DFT results

Crystal & System & Method & Largest N-Ti-N angle [degrees] \\
\hline
gaseous TiH(NHMe)3⁻ & doublet, anion of: hydridotris(methylamido)titanium & ωB97X-D3(BJ) & 114 \\